DFT results

Formula	Case	Functional	Remark	Core-level Hf 4f7/2 binding energy (from the vacuum level of the adsorbate-free surface, calibrated to one measured line) [eV]
amorphous HfO₂ with a surface fluorine density of 6.7 nm⁻²	surface Hf atom (bonded to 7 O, and to F of the adsorbate; 3.7 Å below the adsorbate-free surface's top heavy atom) beside intact adsorbed ClF3, coverage 0.84 × 10¹⁴ cm⁻²	HSE06 ΔSCF on r2SCAN+rVV10 geometries	its lab check passed, but had no case like this; one small patch, and a learned potential made the glass; the surface is metastable, as it has a lower form; partly dissociated, with a bond stretched by over 18%; its calibration, in a metal, may not carry over; at best metastable, as a reacted form is lower; less sure for a transition metal in a compound	22.50